DFT results

At the DFT (PBEsol) level, the band of the Si-O stretch of O bonded to Hf and Si (mixed with the Hf-O stretch of O bonded to Hf and Si; one mode per cell) at the reacting site before the step O-HfCl2(OH)* + H2O → O-HfCl(OH)2* + HCl (earlier: HfCl4 binds at O-H and loses Cl as HCl, then H2O replaces the grafted group's Cl with OH, releasing HCl) on OH-terminated α-cristobalite SiO2(101) with 4.9 single Si-OH groups per nm² (computational cell 1.6 nm² in area) shows a mean length of the stretching bonds of 1.632 Å.
At the rev-vdW-DF2 level, the band of the symmetric As-H stretch of AsH2 bonded to Ge (mixed with the Si-H stretch of SiH bonded to three Si; one mode per cell) at the reacting site after the step AsH3(g) → AsH2* + H* (at two bonded surface atoms (bare Ge and bare Ge)) on otherwise H-covered Si(110) (1.3 nm² cell) (remark: the product may have lower forms) shows a mean length of the stretching bonds of 1.536 Å.
At the rev-vdW-DF2 level, the band of the Ga-N stretch of NH2 bonded to Ga and Hf (mixed with the Ga-N stretch of NH bonded to Ga and Hf; Hf-N stretch of NH bonded to Ga and Hf; one mode per cell) at the reacting site after the step N-H* + HfCl4 → N-HfCl3* + HCl on GaN(10-10) with all Ga on-top sites singly occupied by NH2 and all N on-top sites by H (computational cell 1.0 nm² in area) (remark: the product may have lower forms) shows a mean length of the stretching bonds of 1.985 Å.
According to r²SCAN+rVV10, the band of the N-H stretch of hydrogen-bonded NH bonded to two Si (one mode per cell) at the reacting site after the step N-H* + SiPh(OMe)3 → N-SiPh(OMe)2* + MeOH on β-Si3N4(0001) with surface densities of 6.0 nm⁻² for NH2 and 6.0 nm⁻² for NH (computational cell 1.5 nm² in area) (remark: the product may have lower forms) has a mean length of the stretching bonds of 1.030 Å, a Cartesian force constant between the bond's two atoms (along the bond) of 34.6 eV/Å² and a hydrogen-bond length from H to N of 1.94 Å.
At the r²SCAN+rVV10 level, the band of the antisymmetric Sn-C stretch of CH3 bonded to Sn (one mode per cell) at the reacting site after the step O-SnMe3* + H2O → O-SnMe2(OH)* + CH4 (earlier: SnMe4 binds at O-H and loses Me as CH4) on amorphous InGaZnO4 with 6.9 OH/nm² (computational cell 1.2 nm² in area) (remark: one small patch, and a learned potential made the glass; the product may have lower forms) shows a mean length of the stretching bonds of 2.128 Å and a Cartesian force constant between the bond's two atoms (along the bond) of 11.3 eV/Å².
At the DFT (PBEsol) level, the band of the symmetric C-H stretch of CH3 bonded to Si (one mode per cell) at the reacting site before the step SiMe3* → SiMe2* + Me* (earlier: SiMe3(NMe2) dissociates at its bond to NMe2) on Ru(0001) (clean) (computational cell 1.0 nm² in area) shows a mean length of the stretching bonds of 1.105 Å.
At the rev-vdW-DF2 level, the band of the antisymmetric In-C stretch of CH3 bonded to In (one mode per cell) at the reacting site after the step InMe3 → InMe2* + Me* on Rh(111) (clean) (computational cell 1.0 nm² in area) (remark: the product may have lower forms) shows a mean length of the stretching bonds of 2.199 Å.
At the DFT (PBEsol) level, the band of the C-H stretch of CH3 bonded to N (the higher in wavenumber of 2 such; 2 modes per cell) at the reacting site after the step SiMe3(NMe2) → SiMe3* + NMe2* on bare W(110) (1.1 nm² cell) (remark: the product may have lower forms) shows a mean length of the stretching bonds of 1.111 Å.
According to rev-vdW-DF2, the band of the Zr-O stretch of O bonded to Hf and Zr (mixed with the symmetric Hf-O stretch of O bonded to Hf and Zr; the higher in wavenumber of 2 such; one mode per cell) at the reacting site after the step O-H* + O-HfCl3* → (O)2HfCl2* + HCl (earlier: HfCl4 binds at O-H and loses Cl as HCl) on hydroxylated m-ZrO2(-111) with 4.5 bridging OH/nm² (computational cell 1.3 nm² in area) (remark: the product may have lower forms) has a mean length of the stretching bonds of 1.949 Å.
According to rev-vdW-DF2, the band of the Hf-O stretch of OH bonded to two Hf (mixed with the bend of OH bonded to two Hf; antisymmetric Hf-O stretch of O bonded to four Hf; the lower in wavenumber of 2 such; one mode per cell) at the reacting site before the step O-H* + O-Hf(OH)3* → (O)2Hf(OH)2* + H2O (earlier: HfCl4 binds at O-H and loses Cl as HCl, then H2O replaces the grafted group's Cl with OH, releasing HCl (three times)) on hydroxylated monoclinic HfO2(-111), with 2.3 terminal OH and 2.3 bridging OH per nm² (1.3 nm² cell) has a mean length of the stretching bonds of 2.186 Å.
According to r²SCAN+rVV10, the band of the antisymmetric N-C stretch of CH3 bonded to N (the lower in wavenumber of 2 such; one mode per cell) at the reacting site after the step SiMe2(NMe2)2 → SiMe2(NMe2)* + NMe2* on bare α-Al2O3(0001) (1.4 nm² cell) (remark: other bonds also changed, which the equation doesn't show; the product may have lower forms) has a mean length of the stretching bonds of 1.492 Å, a Cartesian force constant between the bond's two atoms (along the bond) of 16.2 eV/Å² and a share of the named motion in the band of 67 %.
According to DFT (PBEsol), the band of the antisymmetric C-H stretch of CH3 bonded to C (the 3rd highest in wavenumber of 3 such; one mode per cell) at the reacting site after the step ZnEt2 → ZnEt* + Et* on Mo(110) (clean) (computational cell 1.1 nm² in area) (remark: the product may have lower forms) has a mean length of the stretching bonds of 1.107 Å.
According to DFT (PBEsol), the band of the symmetric C-H stretch of CH3 bonded to Si (3 modes per cell) at the reacting site after the step O-H* + SiMe3(NMe2) → O-SiMe3* + HNMe2 on GaAs(110) with all Ga on-top sites singly occupied by OH and all As on-top sites by H (computational cell 1.4 nm² in area) (remark: the product may have lower forms) has a mean length of the stretching bonds of 1.105 Å.
According to DFT (PBEsol), the band of the antisymmetric C-H stretch of CH3 bonded to C (2 modes per cell) at the reacting site after the step Ru(EtCp)2 → C14H17Ru* + H* (Ru(EtCp)2 dissociates at a C-H bond of an ethyl's CH3) on bare Ir(111) (1.0 nm² cell) (remark: the product may have lower forms) has a mean length of the stretching bonds of 1.104 Å.
According to r²SCAN+rVV10, the band of the O-H stretch of OH bonded to three La (the higher in wavenumber of 2 such; one mode per cell) at the reacting site before the step O-H* + O-HfCl3* → (O)2HfCl2* + HCl (earlier: HfCl4 binds at O-H and loses Cl as HCl) on hydroxylated hexagonal La2O3(0001) with 10.0 × 10¹⁴ OH per cm² (computational cell 1.2 nm² in area) (remark: one of several forms of this termination) has a mean length of the stretching bonds of 0.962 Å and a Cartesian force constant between the bond's two atoms (along the bond) of 50.2 eV/Å².
At the DFT (PBEsol) level, the band of the Mo-O stretch of O bonded to Mo and two Ti (one mode per cell) at the reacting site after the step MoO2Cl2 → MoO2Cl* + Cl* on clean (101) surface of anatase TiO2 (computational cell 1.2 nm² in area) (remark: the product may have lower forms) shows a mean length of the stretching bonds of 1.816 Å.
At the DFT (PBEsol) level, the band of the Si-O stretch of O bonded to two Ga and Si (one mode per cell) at the reacting site after the step SiMe3(NMe2) → SiMe3* + NMe2* on bare (010)-oriented β-Ga2O3 surface (computational cell 1.4 nm² in area) (remark: the product may have lower forms) shows a mean length of the stretching bonds of 1.709 Å.
At the r²SCAN+rVV10 level, the band of the antisymmetric Al-N stretch of NH bonded to three Al (2 modes per cell) at the reacting site after the step N-H* + N-Hf(NH2)3* → (N)2Hf(NH2)2* + NH3 (earlier: HfCl4 binds at N-H and loses Cl as HCl, then NH3 replaces the grafted group's Cl with NH2, releasing HCl (three times)) on AlN(10-10), with one NH2 on each top Al and one H on each top N (0.9 nm² cell) (remark: the product may have lower forms) shows a mean length of the stretching bonds of 1.884 Å and a Cartesian force constant between the bond's two atoms (along the bond) of 9.8 eV/Å².